Calculated properties

Nb₄C₃N (Pm3̄m, #221) by rVV10 (remark: doubtful: the cell and its end members may not have kept one structure) → formation energy referenced to the Fm3̄m phases of NbC and NbN -16.67 meV atom⁻¹